Calculations on substitutional zirconium on the lanthanum site in LaIrAl3 in I4mm (1 in 5) with OFR2 (remark: doubtful: it includes the strain energy of another functional's geometry) yield a substitution energy of 1.11 eV. Calculations on substitutional lithium on the copper site in Sr2Cu2Zn in C2/m (1 in 14) with r²SCAN yield a density of states within about 0.4 eV of the Fermi level of 0.517 states/eV per atom. With r²SCAN, we obtain for substitutional tellurium on the arsenic site in MgHgSi2As4 in I-4 (1 in 20) a theoretical widest gap near the Fermi level of 1.041 eV and a theoretical gap between filled and empty levels of 0.000 eV. Calculations on substitutional phosphorus on the oxygen site in delafossite CuAlO2 in R-3m (1 in 14) with r²SCAN yield a net spin moment of the cell of 1 μB and a largest spin moment on one atom of 0.231 μB. Calculations on a neutral vacant chromium site in Ti2CrN3 in P-3m1 (48-atom cell, from the pure elements) with r²SCAN yield a formation energy of 1.36 eV. Measurements on undoped Sc2S3 (Fddd) find a band gap of 2.8 eV. Calculations on substitutional bromine on the sulfur site (site 2 of 2) in Sc2S3 in Fddd (1 in 24) with GGA-PBEsol yield a theoretical widest gap near the Fermi level of 0.871 eV and a theoretical gap between filled and empty levels of 0.000 eV. Calculations on Cu substituting for Cd (site 3 of 3) in Cd3Ga2HfO8 in P1 (1 in 6) with GGA-PBEsol (remark: doubtful: it relaxed to a cell whose proportions differ from the given one's by over 8%) yield a theoretical widest gap near the Fermi level of 0.434 eV and a theoretical gap between filled and empty levels of 0.000 eV. With GGA-PBEsol, we obtain for substitutional platinum on the rhodium site in TaRhCu4 in F-43m (1 in 4) a substitution energy of -0.36 eV.